First-principles data

We ran PBEsol on HfNi2Si2 [I4/mmm, tetragonal] and found that its computed band gap is 0.00 eV.

When CsY2TlS4 [P-6m2, hexagonal] is calculated with SCAN (remark: doubtful: the cell isn't fully relaxed), the computed band gap is 2.24 eV.